Computed values

1. hydroxylated m-HfO2(-111) slab with 2.3 singly coordinated and 2.3 bridge-bonded OH groups per nm² of surface, surface Hf atom (bonded to 6 O, and to N of the adsorbate; 1.8 Å below the adsorbate-free surface's top heavy atom) beside intact adsorbed HNMe2, coverage = 0.76/nm2: r2SCAN on r2SCAN+rVV10 geometries ground-state q_Bader(Hf) 2.65 e, final-state Bader charge of Hf, including the core-hole charge 2.77 e